Formula & Space group & Method & Lowest optical phonon at the zone centre (negative if imaginary) [cm⁻¹] \\
\hline
Ca₂Sr₂SiGe & P-4m2, tetragonal & PET-MAD-S 1.6 (machine-learned potential) & 52.94 \\